Calculated properties

Within r2SCAN, La(CO3)(OH) in P212121 is found to have a me* along b of 8.3 m_e, an electron effective mass along c of 11 m_e and an electron m* (∥ a) of 12 m_e.
ZnRh2Mg3Y3 in P-62m, no. 189 was studied in r2SCAN, where its volume-normalised absorption cross-section of a small spherical particle in water over 400–700 nm equals 17 μm²/μm³ and its volume-normalised absorption cross-section of a small spherical particle in water over 700–1350 nm equals 4.9 μm²/μm³.